First-principles data

(100) tetragonal AuCs2Br7 surface (I4/mmm, #139), 15.9 Å thick layer by sX-LDA => electron affinity 5.47 eV
cubic Fe11Ge5 (Pm-3m, #221), neutral vacant Fe site (Va_Fe) (next to 8 Fe), simulation box of 32 atoms by r2SCAN => density of states within about 0.4 eV of the Fermi level 0.590 states/eV per atom, spin polarisation near the Fermi level -37.96 %, net spin moment of the cell 49.25 μB, largest spin moment on one atom 2.968 μB
trigonal Al2CuNi3Hf2 (P3m1, #156), neutral vacant Al site (Va_Al) (next to 6 Ni), simulation box of 32 atoms by LDA => density of states within about 0.4 eV of the Fermi level 0.592 states/eV per atom
orthorhombic Zr5HfN3 (Cmmm, #65) by LDA => density of states within about 0.4 eV of the Fermi level 0.522 states/eV per atom
rhombohedral NiLiF3 (R-3, #148), neutral vacant Ni site (Va_Ni) (site 2 of 2), simulation box of 40 atoms by WC => net spin moment of the cell 0.036 μB, largest spin moment on one atom 1.658 μB
(100) tetragonal Co3Fe surface (I4/mmm, #139), 3.5 Å thick layer by HSE06 => net moment 2.24 μB per atom
cubic CrNaCs2F6 (Fm-3m, #225), neutral vacant Cr site (Va_Cr), simulation box of 40 atoms by r2SCAN+rVV10 => net spin moment of the cell 6 μB, largest spin moment on one atom 1.889 μB
(100) matlockite-type BaFI surface (P4/nmm, #129), 13.8 Å thick layer by AM05 => surface energy 0.34 J/m²
tetragonal Mn4Cr3 (I4/mmm, #139) by rev-vdW-DF2 => density of states within about 0.2 eV of the Fermi level 1.345 states/eV per atom
hexagonal WZnN2 (P63mc, #186) by HSE06 => density of states within about 0.4 eV of the Fermi level 0.014 states/eV per atom
Cu2TlInS4 (I-4), Sn substituting for Tl, 1 in 4 by r2SCAN50 (remark: doubtful: a missing or small moment may come from starting with too little spin, or none) => net spin moment of the cell 0.000 μB, largest spin moment on one atom 0.000 μB
Ru4Ir4Ni (I4/mmm), (110) surface, 11.3 Å film by r2SCAN+rVV10 => surface energy 3.88 J/m²